At the unimolecular rate theory on PBE0-D3(BJ) level, gaseous Sc(Me-amd)3 (10 Pa in 100 Pa of N2, Me-amd: N,N'-dimethylacetamidinate) (remark: the same calculation in ωB97M-V missed its lab check on main-group rates) shows a log₁₀ k_uni,tot (s⁻¹), upper bound for one-step decomposition at T = 100 °C of -19.4, a log₁₀ k_uni,tot (s⁻¹), upper bound for one-step decomposition at T = 200 °C of -11.4, a log₁₀ k_uni,tot (s⁻¹), upper bound for one-step decomposition at T = 300 °C of -6.2, a log₁₀ k_uni,tot (s⁻¹), upper bound for one-step decomposition at T = 400 °C of -2.5 and a temperature at which the upper bound on the total single-step unimolecular decomposition rate constant reaches 0.01 s⁻¹ of 420 °C. At the unimolecular rate theory on ωB97M(2)//PBE0-D3(BJ) level, gaseous NbCl5 (10 Pa in 100 Pa of N2) (remark: the same calculation in ωB97M-V missed its lab check on main-group rates) shows a log₁₀ k_uni,tot (s⁻¹), upper bound for one-step decomposition at T = 100 °C of -21.7, a log₁₀ k_uni,tot (s⁻¹), upper bound for one-step decomposition at T = 200 °C of -13.5, a log₁₀ k_uni,tot (s⁻¹), upper bound for one-step decomposition at T = 300 °C of -8.3, a log₁₀ k_uni,tot (s⁻¹), upper bound for one-step decomposition at T = 400 °C of -4.8 and a temperature at which the upper bound on the total single-step unimolecular decomposition rate constant reaches 0.01 s⁻¹ of 525 °C. At the unimolecular rate theory on PBE0-D3(BJ) level, gaseous Mo((CH3)3CN)2Cl2 (10 Pa mixed with 100 Pa of N2) (remark: the same calculation in ωB97M-V missed its lab check on main-group rates) shows a log₁₀ k_uni,tot (s⁻¹), upper bound for one-step decomposition at T = 100 °C of -14.4, a log₁₀ k_uni,tot (s⁻¹), upper bound for one-step decomposition at T = 200 °C of -7.1, a log₁₀ k_uni,tot (s⁻¹), upper bound for one-step decomposition at T = 300 °C of -2.3, a log₁₀ k_uni,tot (s⁻¹), upper bound for one-step decomposition at T = 400 °C of 1.0 and a temperature at which the upper bound on the total single-step unimolecular decomposition rate constant reaches 0.01 s⁻¹ of 310 °C. At the unimolecular rate theory on CCSD(T)//PBE0-D3(BJ) level, gaseous CH3C(CH2)NCCH2 (10 Pa mixed with 100 Pa of N2) (remark: the same calculation in ωB97M-V missed its lab check on main-group rates; faster routes may be missing) shows a log₁₀ k_uni,tot (s⁻¹), upper bound for one-step decomposition at T = 100 °C of -18.1, a log₁₀ k_uni,tot (s⁻¹), upper bound for one-step decomposition at T = 200 °C of -10.1, a log₁₀ k_uni,tot (s⁻¹), upper bound for one-step decomposition at T = 300 °C of -4.9, a log₁₀ k_uni,tot (s⁻¹), upper bound for one-step decomposition at T = 400 °C of -1.5 and a temperature at which the upper bound on the total single-step unimolecular decomposition rate constant reaches 0.01 s⁻¹ of 380 °C. According to unimolecular rate theory on ωB97M(2)//PBE0-D3(BJ), gaseous TiBr4 (10 Pa mixed with 100 Pa of N2) (remark: the same calculation in ωB97M-V missed its lab check on main-group rates) has a log₁₀ k_uni,tot (s⁻¹), upper bound for one-step decomposition at T = 100 °C of -27.9, a log₁₀ k_uni,tot (s⁻¹), upper bound for one-step decomposition at T = 200 °C of -18.9, a log₁₀ k_uni,tot (s⁻¹), upper bound for one-step decomposition at T = 300 °C of -13.2, a log₁₀ k_uni,tot (s⁻¹), upper bound for one-step decomposition at T = 400 °C of -9.3 and a temperature at which the upper bound on the total single-step unimolecular decomposition rate constant reaches 0.01 s⁻¹ of 750 °C. At the unimolecular rate theory on CCSD(T)//PBE0-D3(BJ) level, gaseous RuO2 (10 Pa mixed with 100 Pa of N2) (remark: the same calculation in ωB97M-V missed its lab check on main-group rates; the fastest channel needs a change of spin, so may be far slower; a large T1 diagnostic; spin-orbit coupling is treated only roughly) shows a log₁₀ k_uni,tot (s⁻¹), upper bound for one-step decomposition at T = 100 °C of -64.1, a log₁₀ k_uni,tot (s⁻¹), upper bound for one-step decomposition at T = 200 °C of -48.5, a log₁₀ k_uni,tot (s⁻¹), upper bound for one-step decomposition at T = 300 °C of -38.4 and a log₁₀ k_uni,tot (s⁻¹), upper bound for one-step decomposition at T = 400 °C of -31.3. According to unimolecular rate theory on ωB97M-V//PBE0-D3(BJ), gaseous cyclo[CH(SiH3)CHCHCHCH] (10 Pa mixed with 100 Pa of N2) (remark: this method missed its lab check on main-group rates; faster routes may be missing) has a log₁₀ k_uni,tot (s⁻¹), upper bound for one-step decomposition at T = 100 °C of -23.0, a log₁₀ k_uni,tot (s⁻¹), upper bound for one-step decomposition at T = 200 °C of -14.2, a log₁₀ k_uni,tot (s⁻¹), upper bound for one-step decomposition at T = 300 °C of -8.4, a log₁₀ k_uni,tot (s⁻¹), upper bound for one-step decomposition at T = 400 °C of -4.4 and a temperature at which the upper bound on the total single-step unimolecular decomposition rate constant reaches 0.01 s⁻¹ of 480 °C. According to unimolecular rate theory on r2SCAN-D4//PBE0-D3(BJ), gaseous BH2OC(CF3)(CHC(CF3)(O)) (10 Pa in 100 Pa of N2) (remark: the same calculation in ωB97M-V missed its lab check on main-group rates; faster routes may be missing) has a log₁₀ k_uni,tot (s⁻¹), upper bound for one-step decomposition at T = 100 °C of -8.9, a log₁₀ k_uni,tot (s⁻¹), upper bound for one-step decomposition at T = 200 °C of -3.6, a log₁₀ k_uni,tot (s⁻¹), upper bound for one-step decomposition at T = 300 °C of -0.1, a log₁₀ k_uni,tot (s⁻¹), upper bound for one-step decomposition at T = 400 °C of 2.3 and a temperature at which the upper bound on the total single-step unimolecular decomposition rate constant reaches 0.01 s⁻¹ of 240 °C. At the unimolecular rate theory on ωB97M(2)//PBE0-D3(BJ) level, gaseous NbBr3 (10 Pa mixed with 100 Pa of N2) (remark: the same calculation in ωB97M-V missed its lab check on main-group rates) shows a log₁₀ k_uni,tot (s⁻¹), upper bound for one-step decomposition at T = 100 °C of -34.9, a log₁₀ k_uni,tot (s⁻¹), upper bound for one-step decomposition at T = 200 °C of -24.9, a log₁₀ k_uni,tot (s⁻¹), upper bound for one-step decomposition at T = 300 °C of -18.4 and a log₁₀ k_uni,tot (s⁻¹), upper bound for one-step decomposition at T = 400 °C of -14.0. At the unimolecular rate theory on PBE0-D3(BJ) level, gaseous TaCl4 (10 Pa mixed with 100 Pa of N2) (remark: the same calculation in ωB97M-V missed its lab check on main-group rates; a ground state's spin is unsure) shows a log₁₀ k_uni,tot (s⁻¹), upper bound for one-step decomposition at T = 100 °C of -43.9, a log₁₀ k_uni,tot (s⁻¹), upper bound for one-step decomposition at T = 200 °C of -31.2, a log₁₀ k_uni,tot (s⁻¹), upper bound for one-step decomposition at T = 300 °C of -23.0 and a log₁₀ k_uni,tot (s⁻¹), upper bound for one-step decomposition at T = 400 °C of -17.3. At the unimolecular rate theory on ωB97M(2)//PBE0-D3(BJ) level, gaseous CoCp(CO)2 (10 Pa mixed with 100 Pa of N2) (remark: the same calculation in ωB97M-V missed its lab check on main-group rates; the fastest channel needs a change of spin, so may be far slower; far from the other functionals) shows a log₁₀ k_uni,tot (s⁻¹), upper bound for one-step decomposition at T = 100 °C of -23.4, a log₁₀ k_uni,tot (s⁻¹), upper bound for one-step decomposition at T = 200 °C of -14.5, a log₁₀ k_uni,tot (s⁻¹), upper bound for one-step decomposition at T = 300 °C of -8.8, a log₁₀ k_uni,tot (s⁻¹), upper bound for one-step decomposition at T = 400 °C of -4.8 and a temperature at which the upper bound on the total single-step unimolecular decomposition rate constant reaches 0.01 s⁻¹ of 490 °C. According to unimolecular rate theory on r2SCAN-D4//PBE0-D3(BJ), gaseous Ir(Me-amd)(CO)2 (10 Pa in 100 Pa of N2, Me-amd: N,N'-dimethylacetamidinate) (remark: the same calculation in ωB97M-V missed its lab check on main-group rates) has a log₁₀ k_uni,tot (s⁻¹), upper bound for one-step decomposition at T = 100 °C of -24.2, a log₁₀ k_uni,tot (s⁻¹), upper bound for one-step decomposition at T = 200 °C of -15.2, a log₁₀ k_uni,tot (s⁻¹), upper bound for one-step decomposition at T = 300 °C of -9.4, a log₁₀ k_uni,tot (s⁻¹), upper bound for one-step decomposition at T = 400 °C of -5.3 and a temperature at which the upper bound on the total single-step unimolecular decomposition rate constant reaches 0.01 s⁻¹ of 510 °C.